Q: What does HSE06 give for $\mathrm{Au_{i}}$ in stibnite Sb$_2$S$_3$ [No. 62] (Δμ$_i$ = 0 for all elements, relative to the elemental phases) (remark: a lower state may be missing; not checked against measurements)?
A: The ΔH$_f$ (E$_F$ = E$_{VBM}$ + E$_g$/2) is 0.88 eV, the q minimizing the formation energy E$_f$(q) at E$_F$ = E$_g$/2 above the VBM is 1 e, the defect formation energy of the +3 charge state for E$_F$ at the valence band edge is -0.45 eV, the defect formation energy of the +1 charge state for E$_F$ at the valence band edge is -0.04 eV and the defect formation energy of the -1 charge state for E$_F$ at the valence band edge is 2.52 eV.

Q: What does r2SCAN + Landauer transport give for the tin-containing Σ = 3 (111)[1$\bar{1}$0] symmetrical tilt (coherent twin) boundary in face-centred cubic Rh (on Rh sites, solute coverage 3.2 atoms/nm²) (remark: this method missed its lab check on pure metals' clean boundaries; the solute hardly binds there; the solute's site lies off the boundary plane; may not be converged)?
A: The added area-specific resistance vs. the undoped boundary is 0.227 fΩ m², the specific resistance is 0.300 fΩ m², the average electron reflection coefficient is 39.9 % and the ballistic Landauer conductance per unit area is 1.330 ×10¹⁵ S/m².

Task: estimate the r2SCAN+rVV10 result for AlN (wurtzite), In content 8.33% and Gd content 8.33% of cation sites (stress-free, Al$_{40}$In$_4$Gd$_4$N$_{48}$ SQS supercell, one configuration) (remark: not checked against measurements).
Answer: cell length a 3.199 Å and lattice constant c 5.105 Å

Q: What does TASK give for S on O's site near the interface of amorphous Al2O3 on monolayer MoS2 (6.6 Å into the amorphous Al2O3 from interface 1, at a site bonded to 3 Al) (remark: one site in one model; shallow levels aren't counted; includes a wider rearrangement of the stack)?
A: The energetically favoured charge state with the Fermi level at the valence-band maximum of single-layer MoS$_2$ is 2 e and the net charge of the most stable defect state when the Fermi level is aligned with the CBM of the MoS$_2$ monolayer is 0.00 e.

Q: What does optB88-vdW//rev-vdW-DF2 give for cyclo[C(CH)CCCCH(O)](ads) on Ir(100) (remark: the same calculation in rev-vdW-DF2 missed its lab check)?
A: The formation energy (gas-phase references: CH$_4$, H$_2$O, H$_2$) is 8.54 eV.

Q: What does RPBE give for a Si dangling bond (backed by three Si, a centre of the Pb family) near the interface of SiO2 on Si(001) (model 3) (0.9 Å into the Si from interface 1, total charge 0, reaction: Si-H + H′2 → Si-H′ + HH′) (remark: one path at one site in one model; the same calculation in HSE06 missed its lab check)?
A: The forward activation energy is 2.48 eV, the reverse reaction barrier is 2.30 eV and the reaction energy, ΔE is 0.18 eV.

Task: estimate the r2SCAN on HSE06 geometries result for $\mathrm{C_{Ge}}$–$\mathrm{Vac_{Ge}}$ in diamond-cubic Ge (at the measured lattice, charge -3, spin 1/2, about Cs symmetry, nucleus: C with 3 Ge at 1.99 to 2.00 Å, part of the defect and with the most spin) (remark: in a test radical the isotropic part was over 25% off the all-electron value).
Answer: ¹³C isotropic hyperfine parameter a$_{iso}$ 137 MHz and dipolar ¹³C hyperfine coupling constant T (A∥ = a$_{iso}$ + 2T) 50.8 MHz

Task: estimate the DD-r2SCAN result for $\mathrm{La_{Zr}}$–$\mathrm{H_{i}}$ in zircon-type ZrSiO$_4$ (most stable geometry for each charge state) (remark: the supercell may bias an open shell's anisotropy; not checked against measurements).
Answer: lowest principal elastic dipole moment at charge +2 and E$_F$ = E$_v$ (positive sign: defect expands the lattice) 25.1 eV, intermediate principal component of the defect elastic dipole in charge state +2, Fermi energy at the valence-band maximum, positive for a defect that expands the host 28.7 eV and largest elastic dipole eigenvalue at charge +2, Fermi energy at the valence-band maximum (positive if the lattice expands) 39.8 eV